Computed values

Compound  Space group  System  Theory  Remark  Result  measured
MgIn$_2$O$_4$  I4/mmm  -  rSCAN  -  D(E) averaged from about 0.2 eV below to about 0.2 eV above E$_F$ 0.065 states/eV per atom  -
HfZrTiN3  P3m1  +1% uniaxial strain along [0001]  PBE  -  D(E) averaged from about 0.2 eV below to about 0.2 eV above E$_F$ 0.358 states/eV per atom; E$_{strain}$ 1.040 meV/atom; longitudinal stress in uniaxial tension (+) or compression (−) 3.091 GPa  -
Mn6IrCoN2  Fm-3m  -  PBE  -  D(E) averaged from about 0.2 eV below to about 0.2 eV above E$_F$ 1.218 states/eV per atom; near-E$_F$ spin polarization 5.61 %  -
TaTiRu$_2$  P4/mmm  applied [110]–[001] shear of +1.5%  r2SCAN  doubtful  D(E) averaged from about 0.2 eV below to about 0.2 eV above E$_F$ 0.792 states/eV per atom  -
rutile-type IrO$_2$  -  [001] axis strained by -4.5%, remaining dimensions unchanged  PBE  -  D(E) averaged from about 0.2 eV below to about 0.2 eV above E$_F$ 0.446 states/eV per atom  -
CoNiSi2  Pmc21  -  LDA  -  D(E) averaged from about 0.2 eV below to about 0.2 eV above E$_F$ 0.339 states/eV per atom  -
WC-type VC  -  biaxially strained by +2% in the (0001) plane  r2SCAN  -  D(E) averaged from about 0.2 eV below to about 0.2 eV above E$_F$ 0.359 states/eV per atom; average electron speed at the Fermi level 3.563 10⁵ m/s; near-E$_F$ spin polarization 15.23 %; maximum spin magnetic moment on a single atom 0.811 μ_B; E$_{strain}$ 13.29 meV/atom; ⟨σ$_∥$⟩ (tension positive) 11.04 GPa  -
Cu$_2$CdSnO$_4$  P$\bar{3}$m1  -  PBE  -  D(E) averaged from about 0.2 eV below to about 0.2 eV above E$_F$ 0.605 states/eV per atom; maximum spin magnetic moment on a single atom 0.000 μ_B  -
CoRuAl$_2$  Fm$\bar{3}$m  -  PBE  doubtful  D(E) averaged from about 0.2 eV below to about 0.2 eV above E$_F$ 0.504 states/eV per atom  -
L12 Pd$_3$Fe  -  -  rSCAN  -  D(E) averaged from about 0.2 eV below to about 0.2 eV above E$_F$ 0.618 states/eV per atom; average electron speed at the Fermi level 3.495 10⁵ m/s; near-E$_F$ spin polarization -51.38 %; maximum spin magnetic moment on a single atom 3.514 μ_B  ordered moment 2.73 μB (AuCu3 type, for Fe, literature value, atomic order possibly incomplete)
HfRhSiP  P4/nmm  -  LDA  -  D(E) averaged from about 0.2 eV below to about 0.2 eV above E$_F$ 0.404 states/eV per atom  -
NiCuSe2S2  P2/m  -  PBEsol  -  D(E) averaged from about 0.2 eV below to about 0.2 eV above E$_F$ 0.542 states/eV per atom  -
NbSSe  P$\bar{3}$m1  in the MoSSe lattice  PBE+D3(BJ)  -  D(E) averaged from about 0.2 eV below to about 0.2 eV above E$_F$ 0.835 states/eV per atom  -
ZrHfSiGe  Pmm2  -  LDA  -  D(E) averaged from about 0.2 eV below to about 0.2 eV above E$_F$ 0.385 states/eV per atom  -
VMoN2  P-3m1  -  PBEsol  -  D(E) averaged from about 0.2 eV below to about 0.2 eV above E$_F$ 0.464 states/eV per atom; average electron speed at the Fermi level 4.974 10⁵ m/s  -
SiC  Pmm2  -  rev-vdW-DF2  -  D(E) averaged from about 0.2 eV below to about 0.2 eV above E$_F$ 0.169 states/eV per atom  -
HfNbCN  R3m  under uniaxial strain of -0.5% in the [0001] direction  PBEsol  -  D(E) averaged from about 0.2 eV below to about 0.2 eV above E$_F$ 0.325 states/eV per atom; average electron speed at the Fermi level 6.831 10⁵ m/s; E$_{strain}$ 0.339 meV/atom; longitudinal stress in uniaxial tension (+) or compression (−) -1.899 GPa  -
CuSbF$_2$Br$_2$  P4mm  in the CuSbF$_2$Cl$_2$ lattice  LDA  -  D(E) averaged from about 0.2 eV below to about 0.2 eV above E$_F$ 0.091 states/eV per atom  -
Zr$_4$Al$_2$CN  P$\bar{3}$m1  in the Ti$_4$Al$_2$CN lattice  vdW-DF-C09  -  D(E) averaged from about 0.2 eV below to about 0.2 eV above E$_F$ 0.442 states/eV per atom  -
AgGaTe2  C2/m  -  r2SCAN  -  D(E) averaged from about 0.2 eV below to about 0.2 eV above E$_F$ 0.496 states/eV per atom; average electron speed at the Fermi level 6.375 10⁵ m/s  -
In2Ga2N3Sb  Pm  -  PBE+D3(BJ)  -  D(E) averaged from about 0.2 eV below to about 0.2 eV above E$_F$ 0.146 states/eV per atom  -
ordered W$_{0.5}$Mo$_{0.5}$N  Pmm2  under uniaxial strain of -0.75% in the [100] direction  vdW-DF-cx  -  D(E) averaged from about 0.2 eV below to about 0.2 eV above E$_F$ 0.517 states/eV per atom; average electron speed at the Fermi level 5.549 10⁵ m/s; E$_{strain}$ 0.989 meV/atom; longitudinal stress in uniaxial tension (+) or compression (−) -4.289 GPa  -
ordered NaMg$_{0.5}$Cd$_{0.5}$  P6$_3$/mmc  under uniaxial strain of +4.5% in the [1$\bar{1}$00] direction  PBE  -  D(E) averaged from about 0.2 eV below to about 0.2 eV above E$_F$ 0.476 states/eV per atom; E$_{strain}$ 4.847 meV/atom; longitudinal stress in uniaxial tension (+) or compression (−) 1.057 GPa  -
Pb2RuSnO6  P4/mmm  -  PBEsol  -  D(E) averaged from about 0.2 eV below to about 0.2 eV above E$_F$ 0.376 states/eV per atom  -
YZrPt$_4$  F$\bar{4}$3m  under an applied pressure of 15 GPa  PBE  -  D(E) averaged from about 0.2 eV below to about 0.2 eV above E$_F$ 0.572 states/eV per atom  -
Pt2SSeTe2  Pm, #6  -2% biaxial strain parallel to (001)  r²SCAN+rVV10  -  D(E) averaged from about 0.2 eV below to about 0.2 eV above E$_F$ 0.275 states/eV per atom; E$_{strain}$ 6.119 meV/atom; ⟨σ$_∥$⟩ (tension positive) -2.308 GPa  -
Eu$_3$PBi  P$\bar{6}$m2  -  PBE  -  D(E) averaged from about 0.2 eV below to about 0.2 eV above E$_F$ 1.220 states/eV per atom; near-E$_F$ spin polarization 97.56 %; maximum spin magnetic moment on a single atom 6.758 μ_B  -
Ta  Im$\bar{3}$m  -  LDA  -  D(E) averaged from about 0.2 eV below to about 0.2 eV above E$_F$ 1.375 states/eV per atom; average electron speed at the Fermi level 5.889 10⁵ m/s  -
Co$_3$Ni$_3$Cu$_2$  Pmm2  biaxially strained by -1% in the (100) plane  PBEsol  -  D(E) averaged from about 0.2 eV below to about 0.2 eV above E$_F$ 1.086 states/eV per atom; near-E$_F$ spin polarization -68.43 %; maximum spin magnetic moment on a single atom 1.626 μ_B; E$_{strain}$ 2.766 meV/atom; ⟨σ$_∥$⟩ (tension positive) -4.159 GPa  -
ZrMoN$_2$  P$\bar{3}$m1  -  PBE  -  D(E) averaged from about 0.2 eV below to about 0.2 eV above E$_F$ 0.333 states/eV per atom; average electron speed at the Fermi level 3.487 10⁵ m/s  -
antiperovskite CdCNi3  Pm-3m  -  PBEsol  -  D(E) averaged from about 0.2 eV below to about 0.2 eV above E$_F$ 0.835 states/eV per atom  -
Li  Fm-3m  +1% biaxial strain in the (111) plane  PW91  -  D(E) averaged from about 0.2 eV below to about 0.2 eV above E$_F$ 0.498 states/eV per atom; average electron speed at the Fermi level 7.993 10⁵ m/s; E$_{strain}$ 0.464 meV/atom; ⟨σ$_∥$⟩ (tension positive) 0.328 GPa  -